DFT results

[PBEsol] tetragonal strontium titanium trioxide: energy relative to the P4/mbm phase = -1.53 meV/atom
[r2SCAN] Pt3Al (Pm-3m) (remark: doubtful: it includes the strain energy of another functional's geometry): energy relative to the P4/mbm phase = 15.42 meV/atom